Calculations on the nearest metal to an H on metal at an O vacancy holding two H (charge 0) in reduced-density amorphous InGaZnO4 (ρ = 5.24 g cm⁻³) with LAK on r2SCAN geometries (remark: such values missed their lab check; a learned potential made the glass; most sites include a lasting rearrangement of the glass) yield an average absolute value of e²qQ/h (C_Q) for ⁶⁷Zn at 5 such sites occupied by zinc of 26.7 MHz, a minimum absolute nuclear quadrupole coupling constant C_Q of zinc-67 among 5 sites where that atom is zinc of 16.3 MHz, a maximum absolute nuclear quadrupole coupling constant C_Q of zinc-67 among 5 sites where that atom is zinc of 34.5 MHz and a standard deviation (1σ) of the magnitude of the ⁶⁷Zn quadrupolar coupling constant C_Q over 5 Zn sites of 7.2 MHz.